| Crystal | Space group | System | Theory | Calculated E_g (direct) [eV] |
|---|---|---|---|---|
| Ga8P4As3Sb | P3m1 | +1% uniaxial strain along [11-20] | HSE | 0.302 |